PbGeI4 (space group C2/m) | r²SCAN+rVV10 | formation energy: -0.8 eV/atom
velikite (Cu₂HgSnS₄), Pd_Cu defect, on 1 of 10 sublattice sites | optB88-vdW | calculated E_gap (HOMO-LUMO): 0.000 eV
MgInBr₃ (space group Pnma), (001) facet, d_slab = 15.1 Å | DFT (r2SCAN) | surface energy σ: 0.1 J/m²
Mg3PdAu (space group Cmcm) | hybrid DFT (HSE06) | near-Fermi-level density of states (DOS, window half-width ≈ 0.2 eV): 0.248 states/eV per atom
In4Ga2P3As3 (space group P-4m2), neutral As-on-In antisite (site 1 of 2), 24-atom cell, from the pure elements | DFT-PBEsol | defect formation energy: 1.7 eV
Cr₂HfVN₄ (space group R3m), (11-20) facet, d_slab = 6.0 Å | DFT (r2SCAN) (remark: doubtful) | maximum site-projected spin moment: 3.108 μB
RhNi₂Al₃ (space group P4/mmm) | DFT-PBEsol | cell volume per atom: 12 Å³ per atom
ordered InSe₀.₅S₀.₅ (space group P2/m), I_S defect, on 1 of 8 sublattice sites | r²SCAN+D3(BJ) (remark: doubtful: a label or description may not fit the structure that was computed) | lattice parameter a: 4.363 Å | b: 4.093 Å | cell parameter along the c axis: 11.21 Å